r²SCAN predicts that the (311) face of PdLi3 (Fm-3m) has a specific surface energy of 0.68 J m⁻².
r²SCAN predicts that the (331) face of IrMgLi2 (F-43m) has a specific surface energy of 1.14 J m⁻².
r2SCAN+rVV10 predicts that the (110) face of RhH2 (Fm-3m) has a specific surface energy of 1.36 J m⁻².
r²SCAN predicts that the (311) face of C15 W2Hf (Fd-3m) has a specific surface energy of 3.26 J m⁻².
r2SCAN+rVV10 gives the (10-2) surface of K2Cd2O3 (P21/c) a specific surface energy of 0.59 J m⁻².
r2SCAN+rVV10 predicts that the (001) face of RbSiHSe (C2/m) has a specific surface energy of 0.34 J m⁻².
r2SCAN+rVV10 predicts that the (112) face of YbCs2I4 (I4/mmm) (remark: may be polar) has a specific surface energy of 0.39 J m⁻².
r²SCAN gives the (001) face of NiYBC (P4/nmm) (NSP calculation) a specific surface energy of 1.44 J m⁻².
r2SCAN+rVV10 predicts that the (001) surface of Ir4Hg2B3 (Amm2) (another cut) (remark: perhaps lowered by a distortion) has a specific surface energy of 0.79 J m⁻².
GGA-PBE gives the (103) face of α-ThSi2 a specific surface energy of 0.90 J m⁻².
r²SCAN predicts that the (0001) face of ZrTh2KAs4 (R-3m) has a specific surface energy of 0.53 J m⁻².
r²SCAN gives the (010) face of Ir2Si (Pnma) a specific surface energy of 2.42 J m⁻².
r²SCAN gives the (10-1) face of ZnPt3 (P2/m) a specific surface energy of 1.59 J m⁻².
GGA-PBE gives the (211) face of RuTh (Pm-3m) a specific surface energy of 0.91 J m⁻².
r2SCAN+rVV10 predicts that the (001) face of SnNiLaH (Pnma) (NSP calculation) has a specific surface energy of 1.18 J m⁻².
r²SCAN predicts that the (100) face of Zr2Hf (Cmcm) has a specific surface energy of 1.74 J m⁻².
GGA-PBE predicts that the (11-20) face of AuRbTe (P63/mmc) has a specific surface energy of 0.18 J m⁻².
GGA-PBE gives the (111) surface of L12 LaSn3 (Pm-3m) a specific surface energy of 0.50 J m⁻².
GGA-PBE gives the (100) face of BeCo (Pm-3m) (NSP calculation) a specific surface energy of 2.74 J m⁻².
GGA-PBE predicts that the (111) face of AuCa (Pm-3m) has a specific surface energy of 0.66 J m⁻².
r2SCAN+rVV10 predicts that the (001) face of RuBaP (P4/nmm) has a specific surface energy of 0.38 J m⁻².
GGA-PBE gives the (001) face of PbYBa (I4/mmm) a specific surface energy of 0.25 J m⁻².
GGA-PBE predicts that the (110) surface of Nb (Im-3m) has a specific surface energy of 2.07 J m⁻². When Nb (Im-3m) is measured, the mean surface energy is 2.1 J/m² (high temperature, near melting point).
r2SCAN+rVV10 predicts that the (001) face of Au5Lu4K (P4/mmm) (alt. termination) has a specific surface energy of 0.82 J m⁻².
r²SCAN gives the (10-14) face of TaAl3Li2O8 (R-3m) a specific surface energy of 1.21 J m⁻².
GGA-PBE predicts that the (0001) surface of Cs4Au7Sn2 (R-3m) has a specific surface energy of 0.19 J m⁻².
r²SCAN predicts that the (0001) surface of CsPt2Au (R-3m) (another cut) has a specific surface energy of 0.67 J m⁻².
r2SCAN+rVV10 predicts that the (11-1) surface of CaSnS3 (C2/c) has a specific surface energy of 0.52 J m⁻².
r2SCAN+rVV10 predicts that the (01-11) face of BaRb2Te2 (P-3m1) has a specific surface energy of 0.25 J m⁻².
r²SCAN predicts that the (211) face of Mo3BaB3 (Pm-3n) has a specific surface energy of 1.20 J m⁻².
r2SCAN+rVV10 predicts that the (101) face of orthorhombic perovskite ZrBaS3 (remark: may be polar) has a specific surface energy of 0.75 J m⁻².
GGA-PBE predicts that the (210) surface of BaPd3 (Pm-3m) (another cut) (remark: perhaps lowered by a distortion) has a specific surface energy of 0.42 J m⁻².